| crystal | case | method | remark | energy difference from the polar Pca2_1 phase, E − E(Pca2_1) [meV per formula unit] |
|---|---|---|---|---|
| Al,W co-doped antipolar orthorhombic Pbca Hf0.5Zr0.5O2 with 12.5% Al and 6.25% W on the cation sites | σ = 0, single SQS configuration, Hf13Zr13Al4W2O64 | LDA | not checked against measurements | 14.7 |
| antipolar orthorhombic (Pbca) Hf0.25Zr0.75O2 with Si on 3.12% of the cation sites | stress-free, one quasi-random Zr24Hf7SiO64 cell | PBEsol | not checked against measurements | 1.3 |
| Ba,Nb co-doped antipolar orthorhombic Pbca HfO2 with 6.25% Ba and 12.5% Nb on the cation sites | σ = 0, single SQS configuration, Hf26Nb4Ba2O64 | r2SCAN+rVV10 | not checked against measurements | -21.1 |
| antipolar orthorhombic ZrO2 (space group Pbca) in which aluminum substitutes for 6.25% of the cations and chlorine for 3.12% of the anions | σ = 0, single SQS configuration, Zr30Al2O62Cl2 | HSE06 on r2SCAN+rVV10 geometries | not checked against measurements | 21.3 |